HSE06 predicts that Ta2Mo (Fmmm) has a density of states within about 0.2 eV of the Fermi level of 0.730 states/eV per atom and a mean Fermi velocity of 6.618 10⁵ m/s.